Calculated properties

With rev-vdW-DF2//r2SCAN+rVV10, we obtain for the etch step (*Si)3Si(CH3) + HF(g) + HF(g) → (*Si)2SiF(CH3) + *SiH + HF(g) (HF breaking the Si-Si back bond, with a second HF as the proton's relay) on (111)-oriented Si with 100% of its top-layer atoms carrying one CH3 apiece (lateral cell size: 1.15 nm²) (remark: not checked against measurements) a co-adsorption energy of the two reactant molecules (negative if bound) of -0.46 eV, an E(separated products) − E(separated reactants) of 0.17 eV, a ΔE on going from isolated reactants to isolated products at the preferred site among those tested of 0.05 eV and an energy change on forming the adsorbed products from the separated reactants of -0.12 eV.
With HSE06-D3(BJ)//r2SCAN+rVV10, we obtain for the etch step (*O)3SiF + HF(g) + H2O(g) → (*O)2SiF2 + *OH + H2O(g) (HF breaking the Si-O back bond, with H2O as the proton's relay) on amorphous SiO2 with an OH coverage of 4.1 nm⁻² (four-coordinate silicon site, initial bond distances 1.59 Å to fluorine and 1.60, 1.62 and 1.63 Å to oxygen, 1.45 nm² cell) (remark: not checked against measurements; one patch of a glass that a learned potential made; one site of one small amorphous model; the reference surface relaxed to a lower form; the surface is metastable, as it has a lower form) a co-adsorption energy of both molecules before reaction (negative if bound) of -1.27 eV, an E_rxn, isolated reactants to isolated products of -1.01 eV, an energy of the separated products relative to the separated reactants, at the most favourable site found of -1.54 eV and an energy of the adsorbed product state with respect to the separated reactants of -1.59 eV.